At the r2SCAN+rVV10//rev-vdW-DF2 level, CH₃CH₂OH(ads) → CH₃CHOH(ads) + H(ads) on Ru(0001) with 1.3 nm⁻² of preadsorbed 2,3-dimethylbutadiene (1.59 nm² cell, dmbd: 2,3-dimethylbutadiene) (remark: the same calculation in rev-vdW-DF2 missed its lab check on clean surfaces' barriers; any barrier to entering the layer is left out) shows an E_a,app (from the gas-phase reactant) of -0.14 eV.